First-principles data

Crystal  Symmetry  Case  Functional  Remark  Ionization potential [eV]
WSSe  R3m, No. 160  two-dimensional (2D) nanosheet, 2-layer  DFT (LDA)  doubtful  4.66
Ruddlesden-Popper Ba<sub>2</sub>SnO<sub>4</sub>  I4/mmm, No. 139  (001) facet, thickness t = 13.3 Å  HSE06@PBE  -  5.01